amorphous oxide with a metal composition of In:Ga:Zn = 1:3:6, Zn atom (bonded to 4 O; 3.92 Å from the defect) at an O vacancy holding two H (charge +2; as one H on metal and a hydroxyl; the missing O was bonded to 2 Ga and 1 Zn; nearest metals Ga at 1.8 Å, Ga at 1.9 Å, Zn at 2.6 Å, Zn at 3.2 Å and Ga at 3.4 Å) by r2SCAN (remark: not checked against measurements; a learned potential made the glass; without the cell's charged background, about 0.2 eV higher per unit of positive charge; with the core hole its sign may differ) → initial-state Zn 1s core-level shift (CLS) from the mean Zn binding energy in the defect-free film -0.30 eV, defect-induced initial-state shift in the Zn 1s binding energy of the same atom 0.00 eV
amorphous In-Zn oxide (In:Zn = 1:5), Zn atom (bonded to 4 O; 2.39 Å from the defect) at two interstitial H from a split H2 (charge 0; as one H on metal and a hydroxyl; the metals nearest to either H are Zn at 1.6 Å, Zn at 2.4 Å, Zn at 2.5 Å, In at 2.6 Å and In at 2.7 Å) by r2SCAN (remark: not checked against measurements; a learned potential made the glass; includes a lasting rearrangement of the glass; with the core hole its sign may differ) → initial-state Zn 1s core-level shift (CLS) from the mean Zn binding energy in the defect-free film -0.07 eV, defect-induced initial-state shift in the Zn 1s binding energy of the same atom 0.45 eV
amorphous oxide with a metal composition of In:Ga:Zn = 1:1:2, Zn atom (bonded to 4 O; to 5 O without the defect; 2.95 Å from the defect) at interstitial H (charge -1; as H on metal; nearest metals Ga at 1.7 Å, In at 1.9 Å, Zn at 2.8 Å, Zn at 2.9 Å and Zn at 3.2 Å) by r2SCAN (remark: not checked against measurements; a learned potential made the glass; usually not the lowest form at this charge; without the cell's charged background, about 0.2 eV higher per unit of positive charge; with the core hole its sign may differ) → initial-state Zn 1s core-level shift (CLS) from the mean Zn binding energy in the defect-free film 0.12 eV, defect-induced initial-state shift in the Zn 1s binding energy of the same atom 0.24 eV
amorphous oxide with a metal composition of In:Ga:Zn = 2:1:2, Zn atom (bonded to 4 O; 3.90 Å from the defect) at an O vacancy (charge 0; the missing O was bonded to 2 In and 1 Zn; nearest metals In at 1.9 Å, Zn at 2.3 Å, Zn at 2.6 Å, In at 2.7 Å and Zn at 3.2 Å) by r2SCAN (remark: not checked against measurements; a learned potential made the glass; it may ionize in a larger cell; with the core hole its sign may differ) → initial-state Zn 1s core-level shift (CLS) from the mean Zn binding energy in the defect-free film -0.32 eV, defect-induced initial-state shift in the Zn 1s binding energy of the same atom -0.34 eV
amorphous oxide with a metal composition of In:Ga:Zn = 1:1:4, Zn atom (bonded to 4 O; 3.13 Å from the defect) at an O vacancy holding one H (charge -1; as H on metal; the missing O was bonded to 1 Ga and 2 Zn; nearest metals Ga at 1.6 Å, Zn at 1.7 Å, Zn at 2.3 Å, Zn at 3.1 Å and Zn at 3.2 Å) by r2SCAN (remark: not checked against measurements; a learned potential made the glass; metals trap two of the electrons, and in HSE06 such forms are almost never as stable as charge +1; without the cell's charged background, about 0.2 eV higher per unit of positive charge; with the core hole its sign may differ) → initial-state Zn 1s core-level shift (CLS) from the mean Zn binding energy in the defect-free film 0.20 eV, defect-induced initial-state shift in the Zn 1s binding energy of the same atom 0.01 eV
amorphous In-Ga-Zn oxide (In:Ga:Zn = 1:3:2), Zn atom (bonded to 5 O; 3.34 Å from the defect) at an O vacancy holding one H (charge +1; as H on metal; the missing O was bonded to 2 Ga and 1 Zn; nearest metals Ga at 1.8 Å, Ga at 1.9 Å, Zn at 2.2 Å, Ga at 2.9 Å and Zn at 3.4 Å) by r2SCAN (remark: not checked against measurements; a learned potential made the glass; without the cell's charged background, about 0.2 eV higher per unit of positive charge; with the core hole its sign may differ) → initial-state Zn 1s core-level shift (CLS) from the mean Zn binding energy in the defect-free film -0.06 eV, defect-induced initial-state shift in the Zn 1s binding energy of the same atom -0.20 eV
amorphous In-Zn oxide (In:Zn = 5:1), Zn atom (bonded to 4 O; to 5 O without the defect; 2.09 Å from the defect) at an O vacancy (charge 0; the missing O was bonded to 3 In and 1 Zn; nearest metals In at 2.1 Å, Zn at 2.1 Å, In at 2.1 Å, In at 2.4 Å and In at 3.8 Å) by r2SCAN (remark: not checked against measurements; a learned potential made the glass; it may ionize in a larger cell; with the core hole its sign may differ) → initial-state Zn 1s core-level shift (CLS) from the mean Zn binding energy in the defect-free film 0.72 eV, defect-induced initial-state shift in the Zn 1s binding energy of the same atom 0.42 eV
amorphous Ga-Zn oxide (Ga:Zn = 1:5), Zn atom (bonded to 3 O; 3.62 Å from the defect) at an O vacancy (charge +2; the missing O was bonded to 4 Zn; nearest metals Zn at 1.6 Å, Zn at 1.9 Å, Zn at 2.2 Å, Zn at 2.5 Å and Zn at 3.1 Å) by r2SCAN (remark: not checked against measurements; a learned potential made the glass; includes a lasting rearrangement of the glass; without the cell's charged background, about 0.2 eV higher per unit of positive charge; with the core hole its sign may differ) → initial-state Zn 1s core-level shift (CLS) from the mean Zn binding energy in the defect-free film 0.55 eV, defect-induced initial-state shift in the Zn 1s binding energy of the same atom -0.26 eV
amorphous oxide with a metal composition of In:Ga:Zn = 2:1:3, Zn atom (bonded to 4 O; 3.78 Å from the defect) at an O vacancy holding one H (charge +1; as H on metal; the missing O was bonded to 1 In and 2 Zn; nearest metals Zn at 1.8 Å, In at 2.0 Å, Zn at 2.6 Å, Zn at 3.4 Å and Zn at 3.4 Å) by r2SCAN (remark: not checked against measurements; a learned potential made the glass; without the cell's charged background, about 0.2 eV higher per unit of positive charge; with the core hole its sign may differ) → initial-state Zn 1s core-level shift (CLS) from the mean Zn binding energy in the defect-free film -0.24 eV, defect-induced initial-state shift in the Zn 1s binding energy of the same atom 0.06 eV
amorphous In-Zn-O with In:Zn = 1:3, Zn atom (bonded to 4 O; 3.58 Å from the defect) at an O vacancy with one H 2.2 Å away (charge -1; as H on metal; the missing O was bonded to 1 In and 3 Zn; the metals nearest to the vacant site are Zn at 1.6 Å, In at 1.9 Å, Zn at 2.1 Å, Zn at 2.2 Å and Zn at 3.2 Å) by r2SCAN (remark: not checked against measurements; a learned potential made the glass; the structure isn't a minimum in HSE06; it may ionize in a larger cell; metals trap two of the electrons, and in HSE06 such forms are almost never as stable as charge +1; without the cell's charged background, about 0.2 eV higher per unit of positive charge; with the core hole its sign may differ) → initial-state Zn 1s core-level shift (CLS) from the mean Zn binding energy in the defect-free film -0.16 eV, defect-induced initial-state shift in the Zn 1s binding energy of the same atom -0.06 eV
amorphous Ga-Zn oxide (Ga:Zn = 2:1), Zn atom (bonded to 4 O; 3.40 Å from the defect) at an O vacancy holding two H (charge +2; as one H on metal and a hydroxyl; the missing O was bonded to 2 Ga and 1 Zn; nearest metals Ga at 1.7 Å, Zn at 2.0 Å, Ga at 2.5 Å, Zn at 2.9 Å and Ga at 3.1 Å) by r2SCAN (remark: not checked against measurements; a learned potential made the glass; includes a lasting rearrangement of the glass; without the cell's charged background, about 0.2 eV higher per unit of positive charge; with the core hole its sign may differ) → initial-state Zn 1s core-level shift (CLS) from the mean Zn binding energy in the defect-free film 0.02 eV, defect-induced initial-state shift in the Zn 1s binding energy of the same atom -0.05 eV
amorphous Ga-Zn-O with Ga:Zn = 1:2, Zn atom (bonded to 4 O; 2.29 Å from the defect) at interstitial H (charge +1; as a hydroxyl; nearest metals Zn at 2.3 Å, Zn at 2.4 Å, Ga at 2.5 Å, Zn at 2.8 Å and Zn at 3.0 Å) by r2SCAN (remark: not checked against measurements; a learned potential made the glass; without the cell's charged background, about 0.2 eV higher per unit of positive charge; with the core hole its sign may differ) → initial-state Zn 1s core-level shift (CLS) from the mean Zn binding energy in the defect-free film -0.37 eV, defect-induced initial-state shift in the Zn 1s binding energy of the same atom -0.03 eV
amorphous oxide with a metal composition of In:Ga:Zn = 1:4:1, Zn atom (bonded to 5 O; 3.90 Å from the defect) at an O vacancy holding one H (charge +1; as H on metal; the missing O was bonded to 1 In, 2 Ga and 1 Zn; nearest metals Ga at 1.8 Å, Zn at 2.1 Å, Ga at 2.3 Å, In at 2.4 Å and Ga at 3.5 Å) by r2SCAN (remark: not checked against measurements; a learned potential made the glass; without the cell's charged background, about 0.2 eV higher per unit of positive charge; with the core hole its sign may differ) → initial-state Zn 1s core-level shift (CLS) from the mean Zn binding energy in the defect-free film -0.14 eV, defect-induced initial-state shift in the Zn 1s binding energy of the same atom 0.07 eV
amorphous In-Zn-O with In:Zn = 1:1, Zn atom (bonded to 4 O; 3.94 Å from the defect) at an O vacancy holding two H (charge +2; as one H on metal and a hydroxyl; the missing O was bonded to 3 In; nearest metals In at 1.9 Å, In at 2.3 Å, In at 2.7 Å, Zn at 3.3 Å and Zn at 3.4 Å) by r2SCAN (remark: not checked against measurements; a learned potential made the glass; includes a lasting rearrangement of the glass; without the cell's charged background, about 0.2 eV higher per unit of positive charge; with the core hole its sign may differ) → initial-state Zn 1s core-level shift (CLS) from the mean Zn binding energy in the defect-free film 0.06 eV, defect-induced initial-state shift in the Zn 1s binding energy of the same atom -0.39 eV
amorphous In-Zn-O with In:Zn = 1:2, Zn atom (bonded to 4 O; to 5 O without the defect; 3.80 Å from the defect) at interstitial H (charge -1; as a hydroxyl; nearest metals Zn at 2.4 Å, Zn at 2.4 Å, Zn at 2.4 Å, Zn at 2.4 Å and In at 2.5 Å) by r2SCAN (remark: not checked against measurements; a learned potential made the glass; it may ionize in a larger cell; metals trap two of the electrons, and in HSE06 such forms are almost never as stable as charge +1; without the cell's charged background, about 0.2 eV higher per unit of positive charge; with the core hole its sign may differ) → initial-state Zn 1s core-level shift (CLS) from the mean Zn binding energy in the defect-free film 0.03 eV, defect-induced initial-state shift in the Zn 1s binding energy of the same atom 0.19 eV
amorphous oxide with a metal composition of In:Ga:Zn = 10:1:1, Zn atom (bonded to 5 O; to 4 O without the defect; 3.73 Å from the defect) at an O vacancy (charge +2; the missing O was bonded to 4 In; nearest metals In at 2.0 Å, In at 2.2 Å, In at 2.3 Å, In at 2.3 Å and Ga at 3.4 Å) by r2SCAN (remark: not checked against measurements; a learned potential made the glass; without the cell's charged background, about 0.2 eV higher per unit of positive charge; with the core hole its sign may differ) → initial-state Zn 1s core-level shift (CLS) from the mean Zn binding energy in the defect-free film -0.14 eV, defect-induced initial-state shift in the Zn 1s binding energy of the same atom -0.04 eV
amorphous Ga-Zn-O with Ga:Zn = 5:1, Zn atom (bonded to 4 O and 1 H; to 6 O without the defect; 2.23 Å from the defect) at an O vacancy holding one H (charge -1; as H on metal; the missing O was bonded to 3 Ga and 1 Zn; nearest metals Ga at 1.6 Å, Ga at 1.7 Å, Ga at 2.3 Å, Zn at 2.6 Å and Ga at 3.4 Å) by r2SCAN (remark: not checked against measurements; a learned potential made the glass; metals trap two of the electrons; without the cell's charged background, about 0.2 eV higher per unit of positive charge; with the core hole its sign may differ) → initial-state Zn 1s core-level shift (CLS) from the mean Zn binding energy in the defect-free film 0.21 eV, defect-induced initial-state shift in the Zn 1s binding energy of the same atom 0.22 eV
amorphous oxide with a metal composition of In:Ga:Zn = 5:1:6, Zn atom (bonded to 4 O; 2.77 Å from the defect) at an O vacancy with one H 2.6 Å away (charge -1; as H on metal; the missing O was bonded to 2 In and 2 Zn; the metals nearest to the vacant site are In at 1.6 Å, In at 1.9 Å, Zn at 2.6 Å, Zn at 2.7 Å and Zn at 2.9 Å) by r2SCAN (remark: not checked against measurements; a learned potential made the glass; it may ionize in a larger cell; metals trap two of the electrons, and in HSE06 such forms are almost never as stable as charge +1; without the cell's charged background, about 0.2 eV higher per unit of positive charge; with the core hole its sign may differ) → initial-state Zn 1s core-level shift (CLS) from the mean Zn binding energy in the defect-free film -0.15 eV, defect-induced initial-state shift in the Zn 1s binding energy of the same atom -0.09 eV
amorphous InGaZnO4 of low density (4.75 g/cm³), Zn atom (bonded to 3 O; 2.43 Å from the defect) at two interstitial H from a split H2 (charge 0; as one H on metal and a hydroxyl; the metals nearest to either H are In at 1.7 Å, Zn at 2.4 Å, Zn at 2.4 Å, In at 2.8 Å and Zn at 3.4 Å) by r2SCAN (remark: not checked against measurements; a learned potential made the glass; the structure isn't a minimum in HSE06; with the core hole its sign may differ) → initial-state Zn 1s core-level shift (CLS) from the mean Zn binding energy in the defect-free film 1.11 eV, defect-induced initial-state shift in the Zn 1s binding energy of the same atom 0.76 eV
amorphous oxide with a metal composition of In:Ga:Zn = 1:2:1, Zn atom (bonded to 3 O; to 4 O without the defect; 3.84 Å from the defect) at an O vacancy (charge 0; the missing O was bonded to 1 In and 2 Ga; nearest metals Ga at 1.6 Å, Ga at 1.6 Å, In at 2.9 Å, Ga at 3.1 Å and Zn at 3.1 Å) by r2SCAN (remark: not checked against measurements; a learned potential made the glass; with the core hole its sign may differ) → initial-state Zn 1s core-level shift (CLS) from the mean Zn binding energy in the defect-free film 0.08 eV, defect-induced initial-state shift in the Zn 1s binding energy of the same atom 0.09 eV
amorphous Ga-Zn-O with Ga:Zn = 1:1, Zn atom (bonded to 4 O; 3.15 Å from the defect) at interstitial H (charge -1; as H on metal; nearest metals Zn at 1.7 Å, Ga at 1.8 Å, Zn at 3.1 Å, Zn at 3.2 Å and Ga at 3.2 Å) by r2SCAN (remark: not checked against measurements; a learned potential made the glass; usually not the lowest form at this charge; without the cell's charged background, about 0.2 eV higher per unit of positive charge; with the core hole its sign may differ) → initial-state Zn 1s core-level shift (CLS) from the mean Zn binding energy in the defect-free film -0.21 eV, defect-induced initial-state shift in the Zn 1s binding energy of the same atom -0.04 eV
amorphous oxide with a metal composition of In:Ga:Zn = 3:1:1, Zn atom (bonded to 4 O; 3.98 Å from the defect) at an O vacancy holding one H (charge -1; as H on metal; the missing O was bonded to 2 In, 1 Ga and 1 Zn; nearest metals Zn at 2.0 Å, Ga at 2.1 Å, In at 2.3 Å, In at 2.5 Å and In at 3.2 Å) by r2SCAN (remark: not checked against measurements; a learned potential made the glass; it may ionize in a larger cell; metals trap two of the electrons, and in HSE06 such forms are almost never as stable as charge +1; without the cell's charged background, about 0.2 eV higher per unit of positive charge; with the core hole its sign may differ) → initial-state Zn 1s core-level shift (CLS) from the mean Zn binding energy in the defect-free film 0.01 eV, defect-induced initial-state shift in the Zn 1s binding energy of the same atom 0.08 eV